Crystal; System; Theory; Remark; Trap energy E_T − E_V for the 0/-1 transition, with E_V of 4H-SiC [eV]
C dangling bond (backed by three Si, a C adatom on the hollow site) with added H near the interface of SiO2 on the polar faces of 4H-SiC (model 3); d = 0.4 Å into a-SiO2 from interface 1, 4H-SiC(0001) Si face / a-SiO2; DFT (r2SCAN); "one site in one model; one charge is only metastable; a lower structure may be missing; the same calculation in HSE06 missed its lab check"; 2.97